{"formula": "TiO2(001) (anatase, hydroxylated, terminal OH at 4.7 nm⁻²)", "case": "surface O atom (bonded to H and Ti; accepting an H bond from O, donating an H bond to O; 0.1 Å below the surface's top heavy atom; O-Ti 1.77 Å; one of 3 alike)", "xc": "r²SCAN ΔSCF on r²SCAN+rVV10 geometries", "remark": "the real surface's full reconstruction is left out", "binding energy Eb of the oxygen 1s level with respect to the vacuum level on a scale anchored to one measured peak [eV]": 536.17, "O 1s binding energy shift relative to the substrate peak [eV]": 0.52, "initial-state O 1s chemical shift referenced to the substrate signal [eV]": -0.39, "final-state contribution to the O 1s core-level shift relative to the substrate peak [eV]": 0.91}
{"formula": "amorphous indium-gallium oxide (1:1 In:Ga)", "case": "O atom (neighbours Ga at 1.81 Å (which has 4 O), In at 2.11 Å (6 O), In at 2.16 Å (6 O)), defect-free, quenched sample 2, rearranged to a lower form, 1 eV broadening, energy scale calibrated to ZnO's measured peak", "xc": "r²SCAN with a full core hole", "remark": "not checked against measurements; a learned potential made the glass", "σ_peak (O K-edge absorption, 1st of 2 peaks) [Mb]": 1.06, "O K-edge XAS intensity at the top of peak 2 of 2 (as a cross section) [Mb]": 0.79}
{"formula": "perovskite SrTiO3", "case": "(110) film clamped to the lattice of SrMoO3, space group P1, pseudocubic axes a ≤ b", "xc": "PBEsol on r²SCAN+rVV10 geometries", "remark": "not checked against measurements; its symmetry isn't settled", "mean Born effective charge Z*aa of O [e]": -3.15, "mean O BEC along b [e]": -3.13, "mean cc component of the Born effective charge tensor of O [e]": -3.01}
{"formula": "CO on AlN(0001) with 75% of top Al sites capped by NH2 and 25% by NH3", "case": "coverage 1.00 per nm², intact", "xc": "r²SCAN+rVV10", "remark": "the slab has an unscreened polarization field", "deformation energy of the substrate [eV]": 0.00, "E(adsorbate in adsorbed geometry) − E(relaxed free adsorbate) [eV]": 0.00, "ΔE_int of the deformed adsorbate and slab [eV]": -0.14, "non-local dispersion part of the adsorption energy [eV]": -0.08, "change in zero-point energy upon adsorption [eV]": 0.02, "highest harmonic wavenumber of the adsorbate [cm-1]": 2177}
{"formula": "Ti5Si3", "sg": "P6_3/mcm", "case": "substitutional Cl (Cl_Ti) in the off-centre configuration, the 4d Ti site", "xc": "RPBE", "remark": "not checked against measurements", "relative formation energy of Cl (most stable site = 0) under extreme Ti-rich conditions, at which a native defect forms at no energy cost [eV]": 5.40, "relative formation energy of Cl (most stable site = 0) under extreme Si-rich conditions, at which a native defect forms at no energy cost [eV]": 3.98, "defect formation energy relative to the lowest-energy Cl site, with chemical potentials halfway between their extremes [eV]": 4.69}
{"formula": "SiGe:N (F-43m, [N] = 1.5×10²¹ cm⁻³, 6.25% of the Ge sublattice)", "case": "ordered alloy, periodic array of neutral dopants, at the undoped r2SCAN lattice, site symmetry 3m, no spin-orbit coupling", "xc": "LAK on r²SCAN geometries", "remark": "not checked against measurements; another form is close in energy, and other methods may prefer it", "doping-induced energy shift of the lowest sublevel of the split minority-spin conduction band minimum [eV]": -0.192, "minority-spin spectral weight of the lowest CBM sublevel [%]": 51, "change in energy with doping of the next-to-lowest level split from the bottom of the conduction band, for minority spin [eV]": 0.212, "minority-spin spectral weight carried by the second-lowest level arising from the splitting of the conduction band minimum (CBM) [%]": 31}
{"formula": "the gas-phase dissociation Al(tBu)Cl2⁻ → AlCl2⁻ + tBu", "xc": "ωB97M-V//ωB97X-D3(BJ)", "remark": "not checked against measurements", "dissociation energy at 0 K [eV]": 1.52}
{"formula": "slab model of the monoclinic Hf0.5Zr0.5O2 (110) surface (P21/c, free-standing, 8 cation layers)", "case": "Hf and Zr in alternate planes, with 1 H2O taken up on each face per 38 Å² cell", "xc": "r²SCAN+rVV10", "remark": "not checked against measurements; sensitive to the arrangement of H", "interlayer relaxation between cation layers 1 and 2 relative to the bulk (numbered from the surface with the higher vacuum level) [%]": -11.3, "interlayer relaxation between cation layers 2 and 3 relative to the bulk (numbered from the surface with the higher vacuum level) [%]": 4.8, "interlayer relaxation between cation layers 3 and 4 relative to the bulk (numbered from the surface with the higher vacuum level) [%]": -3.3, "interlayer relaxation between cation layers 4 and 5 relative to the bulk (numbered from the surface with the higher vacuum level) [%]": 2.1, "interlayer relaxation between cation layers 5 and 6 relative to the bulk (numbered from the surface with the higher vacuum level) [%]": -3.3, "interlayer relaxation between cation layers 6 and 7 relative to the bulk (numbered from the surface with the higher vacuum level) [%]": 4.7}